Computed values

Within DFT-PBE, substitutional bismuth on the selenium site (Bi_Se) in Cd3S2Se (C2, #5) (1 in 4) is found to have an a-axis lattice constant of 7.353 angstrom, a unit-cell edge length b of 4.065 angstrom, a c of 9.956 angstrom, an average nearest-neighbor distance at the 6-coordinate dopant site of 3.228 angstrom and a volume change per atom of 2.872 %.

Within PBE+D3(BJ), substitutional tin on the antimony site (Sn_Sb) (site 4 of 6) in Sb2STe2 (P1, #1) (1 in 12) is found to have an a-axis lattice constant of 4.111 angstrom, a unit-cell edge length b of 10.12 angstrom, a c of 10.97 angstrom, an average distance from the dopant site to its nearest neighbor of 2.680 angstrom and a volume change per atom of -0.631 %.

Substitutional bromine on the tellurium site (Br_Te) (site 2 of 3) in a sheet of Bi2Sb2Se3Te3 (1 in 6) was studied in DFT-PBEsol, where its a-axis lattice constant equals 4.226 angstrom, its unit-cell edge length b equals 7.200 angstrom, its thickness between the outermost atoms equals 7.370 angstrom, its average nearest-neighbor distance at the 6-coordinate dopant site equals 3.210 angstrom and its relative variation of the area per atom equals 1.051 %.

Within DFT-PBE, Ag substituting for Mg in MgRuSn4 (I4/mcm) (1 in 4) is found to have an a-axis lattice constant of 6.828 angstrom, a c of 11.40 angstrom, an average nearest-neighbor distance at the 10-coordinate dopant site of 2.992 angstrom and a volume change per atom of -0.439 %.

Ni substituting for Li in NaLiTaNbO6 (R3) (1 in 4) was studied in DFT-PBEsol, where its a-axis lattice constant equals 5.273 angstrom, its c equals 14.73 angstrom, its average nearest-neighbor distance at the 6-coordinate dopant site equals 2.173 angstrom and its volume change per atom equals -1.074 %.

In4PAs3 (Pmm2, #25) was studied in DFT (LDA), where its a-axis lattice constant equals 4.228 angstrom, its unit-cell edge length b equals 8.468 angstrom and its c equals 5.965 angstrom.

Within DFT-PBEsol, B substituting for Zn (site 1 of 3) in Mg2CdZn3O6 (P3m1) (1 in 9) is found to have an a-axis lattice constant of 3.306 angstrom, a c of 15.31 angstrom, an average nearest-neighbor distance at the 4-coordinate dopant site of 1.511 angstrom and a volume change per atom of -3.677 %.

PtNi3Ge2Si2 (Pm, #6) was studied in DFT-PBEsol, where its a-axis lattice constant equals 5.321 angstrom, its unit-cell edge length b equals 3.442 angstrom, its c equals 11.59 angstrom and its conventional-cell β equals 90.14 deg.

Substitutional phosphorus on the tellurium site (P_Te) (5-fold site) in a sheet of LaTe3 (1 in 24) was studied in DFT-PBE, where its a-axis lattice constant equals 4.412 angstrom, its thickness between the outermost atoms equals 9.554 angstrom, its average nearest-neighbor distance at the 5-coordinate dopant site equals 3.133 angstrom and its relative variation of the area per atom equals -0.802 %.

Within DFT-PBEsol, InGaAsBi (R3m, #160) is found to have an a-axis lattice constant of 4.390 angstrom and a c of 21.46 angstrom.

Within DFT-PBEsol, substitutional germanium on the scandium site (Ge_Sc) in ScAl3O6 (R3, #146) (1 in 4) is found to have an a-axis lattice constant of 4.919 angstrom, a c of 13.23 angstrom, an average nearest-neighbor distance at the 6-coordinate dopant site of 2.113 angstrom and a volume change per atom of -0.045 %.

Within DFT-PBE, InGaPAs (Cm, #8) is found to have an a-axis lattice constant of 15.33 angstrom, a unit-cell edge length b of 4.109 angstrom, a c of 7.165 angstrom, a density ρ of 4.823 g/cm³, an avg. NN distance r_NN of 2.488 angstrom and a conventional-cell β of 117.6 deg.

Substitutional tin on the bismuth site (Sn_Bi) in rhombohedral BiAlO3 (R3c, #161) (1 in 8) was studied in DFT-PBEsol, where its a-axis lattice constant equals 5.354 angstrom, its c equals 13.23 angstrom, its average nearest-neighbor distance at the 6-coordinate dopant site equals 2.311 angstrom and its volume change per atom equals -0.414 %.

Within DFT-PBE, CoCu (R-3m, #166) is found to have an a-axis lattice constant of 2.501 angstrom, a c of 12.73 angstrom, a density ρ of 8.844 g/cm³, an avg. NN distance r_NN of 2.501 angstrom and a shortest nearest-neighbor distance of 2.501 angstrom.

Pb2Bi2Te5 (P-3m1, #164) was studied in r²SCAN+rVV10, where its a-axis lattice constant equals 4.454 angstrom and its c equals 18.44 angstrom. Experimentally, Pb2Bi2Te5 (P-3m1) has a = 4.46, c = 17.5 Å (hexagonal).

Substitutional nitrogen on the oxygen site (N_O) (site 2 of 4) in libethenite (HCu2PO5) (1 in 20) was studied in DFT-PBE, where its a-axis lattice constant equals 8.158 angstrom, its unit-cell edge length b equals 8.596 angstrom, its c equals 5.976 angstrom, its average distance from the dopant site to its nearest neighbor equals 1.672 angstrom and its volume change per atom equals 0.370 %.